{"formula": "orthorhombic Cr₂FeAl", "sg": "#47", "xc": "optB88-vdW+SOC", "remark": "doubtful: the run may have ended in a false, metastable or unconverged electronic or spin state", "average DOS within approximately ±0.2 eV of the Fermi level [states/eV per atom]": 1.075, "largest on-site spin moment [Bohr magnetons]": 0.001}